Computed values

Crystal, Symmetry, Method, Computed smallest direct gap [eV]
ordered Cd0.5Mg0.5O, I-42d, DFT (LDA), 1.131